monoclinic C<sub>6</sub>H<sub>3</sub>Cl<sub>3</sub>O (space group P2<sub>1</sub>/c) by r2SCAN+rVV10 -> shortest H–O distance 0.97 angstrom, shortest C–H distance 1.08 angstrom, shortest C–O distance 1.34 angstrom, closest C–C contact distance 1.38 angstrom, shortest C–Cl distance 1.72 angstrom
tetragonal Al2 Ir2 Mn2 Ta1 Zr1 (space group P-4m2) by r2SCAN -> shortest Ir–Al distance 2.68 angstrom, shortest Ta–Ir distance 2.68 angstrom, shortest Mn–Al distance 2.69 angstrom, shortest Ta–Mn distance 2.69 angstrom, shortest Zr–Mn distance 2.75 angstrom
Ti4SiBi2 (space group I4/mcm) by r2SCAN -> closest Si–Si contact distance 2.46 angstrom, shortest Ti–Si distance 2.58 angstrom, shortest Ti–Bi distance 2.90 angstrom
monoclinic Au1 I6 Np1 (space group C2/m) by r2SCAN+rVV10 -> shortest Au–I distance 2.80 angstrom, shortest Np–I distance 2.92 angstrom
Lu2RuRh (space group Fm-3m) by r2SCAN -> shortest Lu–Rh distance 2.87 angstrom, shortest Lu–Ru distance 2.87 angstrom
monoclinic F4 Li1 U1 (space group C2/c) by r2SCAN+U -> shortest Li–F distance 1.89 angstrom, shortest U–F distance 2.40 angstrom
KNaFe2Cl8 (space group C2/m) by r2SCAN+U+rVV10 -> shortest Fe–Cl distance 2.19 angstrom, shortest Na–Cl distance 2.73 angstrom, shortest K–Cl distance 3.14 angstrom
hexagonal Ba1 Nb3 S6 (space group P6<sub>3</sub>/mcm) by r2SCAN -> shortest Nb–S distance 2.48 angstrom, shortest Ba–S distance 3.12 angstrom
Sr3Pb3SnS8 (space group R-3m) by r2SCAN+rVV10 -> shortest Sn–S distance 2.61 angstrom, shortest Sr–S distance 2.95 angstrom, shortest Pb–S distance 2.98 angstrom
trigonal Cs2 Gd1 Te4 Y1 (space group P-3m1) by r2SCAN+rVV10 -> shortest Y–Te distance 3.11 angstrom, shortest Gd–Te distance 3.12 angstrom, shortest Cs–Te distance 3.77 angstrom
tetragonal B1 Ca2 N3 Yb1 (space group P4/mmm) by r2SCAN -> shortest B–N distance 1.36 angstrom, shortest Ca–N distance 2.28 angstrom, shortest Yb–N distance 2.49 angstrom
cubic K2 O6 Pu1 Y1 (space group Fm-3m) by r2SCAN -> shortest Pu–O distance 2.00 angstrom, shortest Y–O distance 2.24 angstrom, shortest K–O distance 3.00 angstrom
Co2Rh3Ir3 (space group Immm) by r2SCAN -> shortest Co–Ir distance 2.57 angstrom, shortest Co–Rh distance 2.58 angstrom, shortest Rh–Ir distance 2.69 angstrom, closest Rh–Rh contact distance 2.69 angstrom
trigonal F9 Hg1 Ni2 Rb3 (space group P-3m1) by r2SCAN+U -> shortest Ni–F distance 2.00 angstrom, shortest Hg–F distance 2.28 angstrom, shortest Rb–F distance 2.95 angstrom
CeCo9Ge4 (space group I4/mcm) by r2SCAN -> closest Co–Co contact distance 2.31 angstrom, shortest Co–Ge distance 2.36 angstrom, shortest Ce–Ge distance 3.24 angstrom
orthorhombic Ag7 Ca3 Ge4 (space group Imm2) by r2SCAN -> closest Ge–Ge contact distance 2.58 angstrom, shortest Ag–Ge distance 2.61 angstrom, closest Ag–Ag contact distance 2.75 angstrom, shortest Ca–Ag distance 3.11 angstrom, shortest Ca–Ge distance 3.14 angstrom
tetragonal Ca4 Co2 N4 Sr1 (space group P4/ncc) by r2SCAN -> shortest Co–N distance 1.79 angstrom, shortest Ca–N distance 2.42 angstrom, shortest Sr–N distance 2.75 angstrom
CaIn2 (space group P63/mmc) by r2SCAN -> closest In–In contact distance 2.93 angstrom, shortest Ca–In distance 3.23 angstrom
rhombohedral H9 K2 Mg3 Rb1 (space group R-3m) by r2SCAN -> shortest Mg–H distance 1.96 angstrom, shortest Rb–H distance 2.93 angstrom, shortest K–H distance 2.94 angstrom
monoclinic Co4 La3 Sn4 (space group C2/m) by r2SCAN -> shortest Co–Sn distance 2.51 angstrom, shortest La–Co distance 3.19 angstrom
orthorhombic Ga2 La1 Pd1 Si1 (space group Imm2) by r2SCAN -> shortest Ga–Si distance 2.48 angstrom, shortest Pd–Si distance 2.49 angstrom, shortest La–Ga distance 3.24 angstrom
triclinic Cs1 Na3 O4 Pb1 (space group P-1) by r2SCAN -> shortest Pb–O distance 2.07 angstrom, shortest Na–O distance 2.24 angstrom, shortest Cs–O distance 3.08 angstrom
Zr2RhZn (space group P4/mmm) by r2SCAN -> shortest Zr–Rh distance 2.84 angstrom, shortest Zr–Zn distance 2.88 angstrom
Mg3Pt12Si (space group P4/mmm) by r2SCAN -> closest Pt–Pt contact distance 2.72 angstrom, shortest Pt–Si distance 2.72 angstrom, shortest Mg–Pt distance 2.77 angstrom